trigonal iron nickel silicide FeNi3Si2 (space group #164)
functional: r2SCAN
mass per unit volume: 7.35 g cm⁻³
signed distance to the hull of all other phases (positive above): 76 meV atom⁻¹
E_coh per atom: 5.04 eV per atom
total density of states (TDOS) at EF: 0.40 per eV per atom

hexagonal sodium thorium chloride Na3ThCl7 (space group #186)
functional: r2SCAN+rVV10
mass per unit volume: 3.31 g cm⁻³
signed distance to the hull of all other phases (positive above): 43 meV atom⁻¹
E_coh per atom: 4.03 eV per atom

antifluorite K2Te
functional: PBE
mass per unit volume: 2.45 g cm⁻³
signed distance to the hull of all other phases (positive above): -171 meV atom⁻¹
E_coh per atom: 2.42 eV per atom
experimental value: density 2.51 g/cm³ (fluorite, X-ray), cohesive energy 2.52 eV per atom (heats of formation)

rhombohedral lanthanum gold antimonide LaAu4Sb2 (space group #166)
functional: r2SCAN
mass per unit volume: 11.89 g cm⁻³
signed distance to the hull of all other phases (positive above): 100 meV atom⁻¹
E_coh per atom: 3.67 eV per atom
total density of states (TDOS) at EF: 0.28 per eV per atom

UCo (space group Pmma)
functional: r2SCAN
mass per unit volume: 15.52 g cm⁻³
E_coh per atom: 5.17 eV per atom
total density of states (TDOS) at EF: 1.172 per eV per atom
experimental value: UCo (body-centered cubic, I213): density 15.37 g/cm³

triclinic Pd3As5Br21 (space group #2)
functional: r2SCAN+rVV10
mass per unit volume: 4.32 g cm⁻³
E_coh per atom: 2.49 eV per atom

monoclinic nickel vanadium oxide Ni2VO4 (space group #10)
functional: r2SCAN+rVV10
mass per unit volume: 5.73 g cm⁻³
signed distance to the hull of all other phases (positive above): 167 meV atom⁻¹
E_coh per atom: 5.43 eV per atom

trigonal lithium lanthanum antimonide Li3LaSb2 (space group #164)
functional: r2SCAN+rVV10
mass per unit volume: 4.86 g cm⁻³
signed distance to the hull of all other phases (positive above): -33 meV atom⁻¹
E_coh per atom: 3.47 eV per atom